Computed values

| crystal | system | method | remark | energy relative to 0.5 rock-salt SrO + 0.5 rock-salt BaO [meV per formula unit] |
|---|---|---|---|---|
| a (001) superlattice of rock-salt SrO and BaO | 2 and 2 cation planes in turn, stress-free | DFT (PBEsol) | not checked against measurements | 50.7 |